First-principles data

## monolayer GeSe on Sb(01-12)
r2SCAN+rVV10 results
unrelaxed work of separation: 0.415 J/m²
spacing: 3.30 Å
work function of the contact: 4.22 eV
change of vacuum level on adding the sheet: 0.140 eV

## Hf8CoSi3 (P422)
r2SCAN results
net moment: 0.00 μB per atom

## Cmce Ga(111) on F-43m BeSe(110)
r2SCAN+rVV10 with HSE06 band edges results
remark: this method failed a lab check: a barrier's change between two metals on one substrate
electron barrier: 1.41 eV
hole barrier: 1.92 eV

## MgxZn1−xO (x = 0.125)/ZnO interface, (0001) orientation, at the in-plane lattice constant of Cd0.25Zn0.75O
HSE06 with spin–orbit coupling results
electron barrier from the first layer into the second: -0.180 eV
calculated first layer's gap: 2.75 eV
calculated second layer's gap: 2.47 eV

## D022 TiAl3
r2SCAN results
shear modulus: 97 GPa
Young's modulus: 228 GPa
observed: shear modulus 93 GPa (tI8, polycrystal, average of single-crystal constants), Young's modulus 215.7 GPa (tI8, polycrystal, average of single-crystal constants)

## Cmcm Y3Ge4(001) on P63mc AlN(11-20)
r2SCAN+rVV10 results
remark: this method failed a lab check: work of separation
work of separation: 1.69 J/m²

## P63/mmc Ru(10-10)/P63/mmc Re(10-10), lattice match 4
r2SCAN+rVV10 results
work of separation: 7.14 J/m²
shortest distance across: 2.68 Å
contact potential: 0.00643 eV

## P41212 Ti5Si4(001)/Fm-3m NaI(100)
r2SCAN+rVV10 results
remark: this method failed a lab check: work of separation
work of separation: 0.823 J/m²